Computed values

## BiB3S6 (space group Cc)
r²SCAN+rVV10 results
theoretical density: 2.61 g cm⁻³
E_coh: 4.41 eV atom⁻¹

## LuTeI (space group P3m1)
r²SCAN+rVV10 results
theoretical density: 6.62 g cm⁻³
energy relative to the most stable decomposition products: 45 meV per atom
E_coh: 4.35 eV atom⁻¹

## La2AlSiH3 (space group No. 6)
DFT-PBEsol results
theoretical density: 5.17 g cm⁻³
DOS at EF: 0.12 per eV per atom

## cubic CsGeBr3
r²SCAN+rVV10 results
theoretical density: 4.46 g cm⁻³
energy relative to the most stable decomposition products: 10 meV per atom
E_coh: 3.09 eV atom⁻¹